Calculated properties

Within r²SCAN, Mg→Al substitution (Mg in place of Al) at the Σ3 (111)[1-10] symmetric tilt GB in CsCl-structure RhAl (preferred segregation site, areal solute density 1/0.61 nm⁻²) is found to have a shortest Mg–Rh interatomic distance involving the solute of 2.61 Å, a shortest Mg–Al interatomic distance involving the solute of 2.85 Å and a volume of the Voronoi polyhedron around the Mg solute of 13.8 Å^3.
Within r2SCAN with semicore states, an O atom (bonded to 4 In at 2.16 to 2.25 Å) in In-Ga-Zn oxide (amorphous, 3:2:1 metal atomic ratio) (non-defective cell, melt-quench realization 4) (remark: such values missed their lab check; a learned potential made the glass) is found to have a C_Q (e²qQ/h) of ¹⁷O of 3.15 MHz.
gaseous ReCl3 (name: rhenium trichloride) was studied in G0W0@ωB97X-D3(BJ)//ωB97X-D3(BJ) (remark: not checked against measurements), where its binding energy of the occupied level numbered 1 from the HOMO, degenerate sets counted once equals 8.9 eV, its binding energy of the occupied level numbered 2 from the HOMO, degenerate sets counted once equals 9.8 eV, its binding energy of the occupied level numbered 3 from the HOMO, degenerate sets counted once equals 10.2 eV, its binding energy of the occupied level numbered 4 from the HOMO, degenerate sets counted once equals 11.3 eV, its binding energy of the occupied level numbered 5 from the HOMO, degenerate sets counted once equals 11.5 eV and its binding energy of the occupied level numbered 6 from the HOMO, degenerate sets counted once equals 11.9 eV.
Within r2SCAN ΔSCF, an O atom (neighbours Ga at 2.00 Å (which has 4 O), Ga at 2.01 Å (6 O), In at 2.18 Å (5 O), In at 2.22 Å (5 O); 2.34 Å from the defect) at interstitial H (charge -1; as H on metal; nearest metals Ga at 1.8 Å, In at 1.9 Å, Ga at 2.5 Å, Ga at 2.9 Å and Ga at 3.1 Å) in amorphous In-Ga-O with In:Ga = 2:1 (remark: not checked against measurements; a learned potential made the glass; usually not the lowest form at this charge; without the cell's charged background, about 0.2 eV higher per unit of positive charge) is found to have an O 1s XPS binding energy shift vs. the mean over O atoms in the defect-free film of -0.22 eV.